Calculated properties

Formula & Symmetry & Case & lab value & Method & Remark & Result \\
\hline
Sb$_{2}$SeTe$_{2}$ & R3m, No. 160 & 2D sheet, 2 monolayers & - & PBE+D3(BJ) & doubtful & CBM depth below vacuum 4.07 eV \\
(001)-oriented ZrTiO$_{4}$ surface & P2$_{1}$, No. 4 & film 15.4 angstroms in thickness & - & RPBE & - & CBM depth below vacuum 1.30 eV \\
Th2S3-type Ti$_{2}$O$_{3}$ & - & - & Ti2O3 (R-3c): formation enthalpy -1519.8 kJ/mol (298 K) & PBE & - & heat of formation -2.89 eV atom⁻¹ \\
Mo$_{4}$S$_{2}$Se$_{3}$Te$_{3}$ & P3m1, No. 156 & neutral tellurium monovacancy (site 2 of 3), 36-atom simulation cell & - & r²SCAN+rVV10 & - & calculated occupied-unoccupied gap 0.080 eV \\